tetragonal SnCaCs2Br6 (P4/mmm, No. 123), at 1 GPa by PBE => calculated minimum direct band gap 1.175 eV
rhombohedral ZnCoAsBr (R3m, No. 160), +2.4% biaxial strain in the (0001) plane by PBEsol => unit cell dimension a 3.582 Å, lattice parameter c 21.76 Å, volumetric mass density 5.751 g cm⁻³, average nearest-neighbor distance ⟨d_NN⟩ 2.321 Å, distance from bromine to the closest atom in its first coordination shell 2.382 Å, maximum first-shell Br–neighbour separation r_max 2.603 Å